Computed values

Na₂H₁₁PO₈ (Pmn2₁, orthorhombic), -1.5% uniaxial strain along [100] by r2SCAN+D3(BJ) → energy relative to the unstrained cell 0.282 meV/atom, uniaxial stress, positive in tension -0.653 GPa
bismuth selenide (P31c, trigonal), +1% biaxial strain in the (10-10) plane by DFT (r2SCAN) → energy relative to the unstrained cell 0.733 meV/atom, mean in-plane stress, positive in tension 0.404 GPa
LaTeSe2O (P4/nmm), +2.25% biaxial strain in the (001) plane by DFT (PBEsol) (remark: doubtful) → energy relative to the unstrained cell 12.13 meV/atom
In₂B₂PAs₃ (Cm, monoclinic), +1.5% biaxial strain in the (010) plane by DFT (r2SCAN) → energy relative to the unstrained cell 5.114 meV/atom, mean in-plane stress, positive in tension 2.792 GPa
Cd5Zn2Se7 (R3m), +1.5% biaxial strain in the (0001) plane by Stillinger-Weber (force field) → energy relative to the unstrained cell 4.420 meV/atom, mean in-plane stress, positive in tension 1.776 GPa
lead sulfide (Amm2, orthorhombic), +1.5% biaxial strain in the (001) plane by DFT (r2SCAN) → energy relative to the unstrained cell 1.045 meV/atom, mean in-plane stress, positive in tension 0.387 GPa
boron nitride (F4̄3m, cubic), +2% biaxial strain in the (111) plane, other dimensions held by DFT-LDA → energy relative to the unstrained cell 15.34 meV/atom, mean in-plane stress, positive in tension 20.24 GPa
barium ruthenate (P6₃mc, hexagonal), +1.5% biaxial strain in the (10-10) plane by PET-MAD-S 1.6 (machine-learned potential) → energy relative to the unstrained cell 4.213 meV/atom, mean in-plane stress, positive in tension 3.158 GPa
V₅Ge₃ (P6₃/mcm, hexagonal), +2% uniaxial strain along [1-100] by PET-OMat-S (machine-learned potential) (remark: doubtful: this method may have relaxed the cell to another structure than the given one) → energy relative to the unstrained cell -2.061 meV/atom, uniaxial stress, positive in tension 0.785 GPa
Mo₃PtS₇Te (Pm, monoclinic), -2.4% uniaxial strain along [100] by rev-vdW-DF2 → energy relative to the unstrained cell 5.316 meV/atom, uniaxial stress, positive in tension -3.549 GPa
ordered W₀.₇₅Mo₀.₂₅O₃ (Pmmm, orthorhombic), -0.8% biaxial strain in the (010) plane by DFT (r2SCAN) → energy relative to the unstrained cell 2.742 meV/atom, mean in-plane stress, positive in tension -3.777 GPa
2H-germanium, +3% biaxial strain in the (11-20) plane by rSCAN → energy relative to the unstrained cell 20.91 meV/atom, mean in-plane stress, positive in tension 4.572 GPa